According to LAK on r2SCAN geometries, an O atom (bonded to 1 In and 2 Ga at 1.83 to 2.19 Å) in low-density amorphous InGaZnO4 (4.75 g/cm³) (defect-free, melt-quenched sample 4) (remark: such values missed their lab check; a learned potential made the glass) has a ¹⁷O C_Q of -4.99 MHz.